{"compound": "amorphous Ga-Zn-O with Ga:Zn = 2:1", "system": "O atom (neighbours Ga at 1.87 Å (which has 4 O), Ga at 1.90 Å (5 O), Ga at 1.91 Å (3 O); 4.31 Å from the defect) at an O vacancy holding one H (charge 0; as H on metal; the missing O was bonded to 2 Ga and 2 Zn; nearest metals Zn at 1.9 Å, Ga at 2.0 Å, Zn at 2.4 Å, Ga at 2.4 Å and Zn at 3.4 Å)", "method": "DFT (r2SCAN)", "remark": "not checked against measurements; a learned potential made the glass; it may ionize in a larger cell; this form is never the stable one in HSE06", "¹⁷O Fermi contact term [MHz]": -128, "principal ¹⁷O HFCC (smallest in magnitude) [MHz]": -114, "¹⁷O hyperfine tensor eigenvalue of second-largest magnitude [MHz]": -114, "principal value of A(¹⁷O) with the largest magnitude [MHz]": -157}
{"compound": "amorphous mixed oxide of indium, gallium and zinc in the atomic proportions 10:1:1", "system": "O atom (neighbours Ga at 1.85 Å (which has 4 O), In at 2.05 Å (4 O), In at 2.46 Å (6 O); 3.06 Å from the defect) at an O vacancy (charge +1; the missing O was bonded to 3 In; nearest metals In at 2.2 Å, In at 2.3 Å, In at 2.8 Å, Zn at 3.6 Å and In at 3.7 Å)", "method": "HSE06 on r2SCAN geometries", "remark": "not checked against measurements; a learned potential made the glass; it may ionize in a larger cell; this form is never the stable one in HSE06", "¹⁷O Fermi contact term [MHz]": -41.4, "principal ¹⁷O HFCC (smallest in magnitude) [MHz]": -31.4, "¹⁷O hyperfine tensor eigenvalue of second-largest magnitude [MHz]": -31.7, "principal value of A(¹⁷O) with the largest magnitude [MHz]": -61.1}
{"compound": "amorphous In-Ga oxide (In:Ga = 1:2)", "system": "O atom (neighbours Ga at 1.90 Å (which has 4 O), In at 2.21 Å (5 O), In at 2.21 Å (6 O), In at 2.44 Å (4 O); 3.49 Å from the defect) at an O vacancy holding one H (charge 0; as H on metal; the missing O was bonded to 1 In and 2 Ga; nearest metals Ga at 1.7 Å, In at 2.1 Å, Ga at 2.4 Å, In at 3.0 Å and Ga at 3.6 Å)", "method": "HSE06 on r2SCAN geometries", "remark": "not checked against measurements; a learned potential made the glass; it may ionize in a larger cell; this form is never the stable one in HSE06", "¹⁷O Fermi contact term [MHz]": -127, "principal ¹⁷O HFCC (smallest in magnitude) [MHz]": -111, "¹⁷O hyperfine tensor eigenvalue of second-largest magnitude [MHz]": -113, "principal value of A(¹⁷O) with the largest magnitude [MHz]": -158}
{"compound": "amorphous In-Zn-O with In:Zn = 1:2", "system": "O atom (neighbours Zn at 1.95 Å (which has 5 O), Zn at 1.97 Å (4 O), Zn at 2.00 Å (5 O), In at 2.14 Å (6 O); 3.02 Å from the defect) at an O vacancy with one H 2.7 Å away (charge 0; as H on metal; the missing O was bonded to 1 In and 3 Zn; the metals nearest to the vacant site are Zn at 1.8 Å, Zn at 1.9 Å, Zn at 1.9 Å, In at 2.6 Å and In at 2.9 Å)", "method": "HSE06 on r2SCAN geometries", "remark": "not checked against measurements; a learned potential made the glass; it may ionize in a larger cell; this form is never the stable one in HSE06", "¹⁷O Fermi contact term [MHz]": -33.7, "principal ¹⁷O HFCC (smallest in magnitude) [MHz]": -27.0, "¹⁷O hyperfine tensor eigenvalue of second-largest magnitude [MHz]": -27.1, "principal value of A(¹⁷O) with the largest magnitude [MHz]": -47.1}